{"compound": "ordered Mg₀.₅Hg₀.₅O", "space_group": "R-3m, No. 166", "method": "r²SCAN with independent particles and HSE06's gap, at 589 nm", "refractive-index anisotropy Δn at 589 nm (when below the direct energy gap)": 0.388, "refractive index at 589 nm (for photon energies below the direct gap)": 2.26}
{"compound": "skutterudite Sn₃Ir₂S₃", "method": "r²SCAN", "mass per unit volume [g/cm^3]": 8.28, "signed distance to the hull of all other phases (positive above) [meV/atom]": -48, "cohesion energy [eV/atom]": 4.67, "measured": "IrSn1.5S1.5 (alloy, skutterudite-type, ordered anions, R-3): density 8.42 g/cm³ (298 K, X-ray density)"}
{"compound": "ordered ZnSn₀.₅Ge₀.₅Sb₂", "space_group": "I-4, No. 82", "method": "HSEsol", "calculated bandgap [eV]": 0.57}
{"compound": "CeHf₇O₁₆", "space_group": "P1, No. 1", "method": "HSE06, with r²SCAN's spin-orbit correction", "calculated photodiode E_g [eV]": 3.74}
{"compound": "PrCuZn", "space_group": "Pnma, No. 62", "method": "r²SCAN", "bulk modulus [GPa]": 67}
{"compound": "Na2Sr2Si5O13", "space_group": "P-1", "method": "r²SCAN", "magnetization M [μB/atom]": 0.00}
{"compound": "AuGeTe", "space_group": "Pmn21", "method": "optB86b-vdW", "enthalpy of formation [eV/atom]": -0.03}
{"compound": "ordered Sc₀.₂₅Al₀.₇₅N", "space_group": "Amm2, No. 38", "method": "HSE", "calculated bandgap [eV]": 4.15}
{"compound": "Rb₂SiAs₂", "space_group": "Ibam, No. 72", "method": "AMSET without the carriers' screening of phonons (r²SCAN's bands fitted to HSE06's, with spin-orbit coupling)", "ratio of POP to total scattering rate for electrons in the pristine crystal at T = 600 K [%]": 98, "ratio of the maximum n-type power factor along the best axis to the worst-axis power factor at the same carrier concentration (AMSET, 600 K)": 24.4, "maximum n-type power factor along the best axis at 600 K (AMSET) [μW/(cm K²)]": 25.4, "electron conductivity σ_n at 600 K (10¹⁹ electrons/cm³, AMSET) [S/cm]": 8, "AMSET-calculated mobility at 600 K for an electron concentration of 10¹⁹ cm⁻³ [cm2/V·s]": 5}
{"compound": "SrZr(BO₃)₂", "space_group": "R-3, No. 148", "system": "(01-12) facet", "method": "r²SCAN+rVV10", "IP [eV]": 7.54}
{"compound": "TaNb3Te8", "space_group": "P-6m2", "method": "vdW-DF3-opt2", "mass per unit volume [g/cm^3]": 7.82, "signed distance to the hull of all other phases (positive above) [meV/atom]": 28, "electronic DOS g(E_F) [per eV per atom]": 0.95}
{"compound": "La2CuAg", "space_group": "Amm2", "method": "r²SCAN, with independent particles", "film k at 193 nm": 1.63, "n (film, λ = 193 nm)": 1.34}
{"compound": "ordered Cd₀.₇₅Zn₀.₂₅Se", "space_group": "I-42m, No. 121", "system": "(102) facet", "method": "r²SCAN", "IP [eV]": 5.94}
{"compound": "Cu₂ZnSiSe₃S", "space_group": "Cm, No. 8", "method": "r²SCAN", "volume per atom [A^3/atom]": 20.2}
{"compound": "ordered AlAs₀.₅P₀.₅", "space_group": "P-4m2, No. 115", "method": "Boltzmann equation in r²SCAN", "wave-like tunneling fraction of the lattice thermal conductivity at 300 K from the Boltzmann transport equation with r2SCAN [%]": 0.06, "κ_ph anisotropy ratio (max/min, 300 K, r2SCAN-BTE)": 1.28, "r2SCAN BTE phonon thermal conductivity κ_ph in the direction of poorest heat conduction at 300 K [W m-1 K-1]": 54.16, "mean relative phonon linewidth at 300 K (BTE, r2SCAN) [%]": 0.34, "orientationally averaged κ_lat at 300 K from r2SCAN [W m-1 K-1]": 64.4}
{"compound": "VFe₃Si₂", "space_group": "P-3m1, No. 164", "system": "(11-20) facet", "method": "r²SCAN", "γ_surf [J m-2]": 2.13}
{"compound": "MnIr₂", "space_group": "Cm, No. 8", "method": "r²SCAN", "maximum local magnetic moment [μ_B]": 3.69, "magnetization [T]": 0.00, "magnitude of the spin polarization at the Fermi level [%]": 0.00, "energy by which FM order is favored over the best competing order [meV per magnetic atom]": -329}
{"compound": "chalcopyrite ZnSiAs₂", "method": "AMSET without the carriers' screening of phonons (r²SCAN's bands fitted to HSE06's, with spin-orbit coupling)", "AMSET-calculated electron mobility μ_e at 600 K [cm2/V·s]": 192, "n-type PF_max at 600 K calculated with AMSET [μW/(cm K²)]": 67.8, "S (AMSET, n_e = 10¹⁹ cm⁻³, T = 600 K) [uV/K]": -387, "maximum n-type thermoelectric figure of merit at 600 K for an assumed κ_L": 1.65, "AMSET electron mobility along the second-best axis at 600 K [cm2/V·s]": 194, "Fröhlich scattering rate for electrons in the pristine material at 600 K [per ps]": 22.9}
{"compound": "ScGaO₃", "space_group": "P6₃cm, No. 185", "method": "DD-r²SCANH with spin-orbit coupling", "calculated bandgap [eV]": 6.01}
{"compound": "AuCu3-type LaPd₃", "method": "r²SCAN", "magnetization M [μB/atom]": 0.00}
{"compound": "Ca₃MoO₆", "space_group": "P2₁/c, No. 14", "method": "r²SCAN, harmonic", "lowest Γ-point optical phonon frequency (r2SCAN, negative if imaginary) [cm^-1]": 85, "highest Γ-point phonon frequency without LO-TO splitting (r2SCAN) [cm^-1]": 780, "r2SCAN minimum phonon frequency ω_min over cell-doubling modes (< 0 if imaginary) [cm^-1]": 60, "phonon ω_min (r2SCAN, negative if imaginary, else 0) [cm^-1]": 0, "maximum phonon frequency (r2SCAN) [cm^-1]": 784, "average phonon frequency ⟨ω⟩ calculated with r2SCAN [cm^-1]": 334}
{"compound": "Mn6AlSi", "space_group": "P4/mmm", "system": "transition: Curie", "method": "r²SCAN", "energy cost of spin disorder [meV per spin]": 154, "ratio of spin-disordered to spin-ordered local moment magnitude [%]": 104, "pressure difference Δp (magnetically disordered minus ordered) [GPa]": 4.0}
{"compound": "BaPbTeO6", "space_group": "P312", "method": "r²SCAN", "lattice contribution to the thermal conductivity at 300 K, maximized over direction (Boltzmann equation, r2SCAN functional) [W m-1 K-1]": 4.42}
{"compound": "Ba(O₂)₂", "space_group": "C2/c, No. 15", "system": "(100) facet", "method": "r²SCAN+rVV10", "electron work function [eV]": 4.58}